At the r2SCAN level, triclinic NaSrP3O9 (P-1) shows an avg. Bader charge (Na) of 0.90 e, an avg. Bader charge (Sr) of 1.71 e, an avg. Bader charge (P) of 3.87 e and an avg. Bader charge (O) of -1.58 e.
At the r2SCAN+rVV10 level, rhombohedral Rb2Ba(SeO3)2 (R-3m) shows a n(O 2p) per atom summed over filled states of 5.1 and a mean energy of the filled oxygen 2p states measured from the valence band edge of -2.13 eV.
At the r2SCAN level, Sc2Ga2Al (Fdd2) shows a ρλ along the worst axis of 29.4 ×10⁻¹⁶ Ω m².
According to r2SCAN shifted to the HSE06 gap, orthorhombic CsGd2F7 (Cmmm) has an absorption threshold for vertical transitions at α = 1 μm⁻¹ of 8.85 eV, a calculated optical absorption onset relative to E_g of 0.22 eV, an absorption threshold for vertical transitions at α = 10 μm⁻¹ of 9.54 eV, an absorption coefficient at 589 nm from direct transitions of 0.00 per μm and an ideal solar cell efficiency for a 0.5 μm thick absorber with direct absorption only of 0.0 %.